According to DFT (LDA), a freestanding sheet of monoclinic Sn₃O₄ in #14 (2 layers) has an ionization potential (IP) of 5.25 eV. According to HSE06+D3(BJ), the rhombohedral ZnGaInO₄ (11-20) surface in #160 (6.6 Å film) has an ionization potential (IP) of 7.34 eV. According to DFT-PBEsol, the monoclinic CdRb₂SbH (010) surface in #11 (9.4 Å film) has an ionization potential (IP) of 2.98 eV. At the DFT-HSE06 level, a sheet of GeO in Pca21 (2 layers) shows an ionization potential (IP) of 5.85 eV. At the DFT-PBEsol level, the (001) surface of tolovkite (IrSbS) in P213 (12.1 Å film) shows an ionization potential (IP) of 4.94 eV. At the DFT-PBEsol level, the monoclinic WCaBa₂O₆ (010) surface in #12 (8.8 Å film) shows an ionization potential (IP) of 5.42 eV. According to DFT-r2SCAN, the (100) surface of BeCd3Te4 in I-42m (6.3 Å film) has an ionization potential (IP) of 5.37 eV. At the r2SCAN+D3(BJ)-ATM level, the orthorhombic TaZrN₃ (100) surface in #62 (5.7 Å film) shows an ionization potential (IP) of 5.75 eV. According to HISS, the trigonal K₂CsAt₃ (10-10) surface in #164 (18.1 Å film) has an ionization potential (IP) of 5.30 eV. According to DFT-r2SCAN, the (11-20) surface of MgMoN2 in P63/mmc (7.2 Å film) has an ionization potential (IP) of 3.65 eV. At the DFT-HSE06 level, the monoclinic Sn₂BaCs₂S₄ (010) surface in #12 (8.3 Å film) shows an ionization potential (IP) of 3.78 eV. At the LAK level, the (001) surface of PbPo in Fm-3m (13.1 Å film) shows an ionization potential (IP) of 4.46 eV.